First-principles data

HSE06+D3 run on SOF2 [Pmn21] finished: ΔHf = -1.59 eV per atom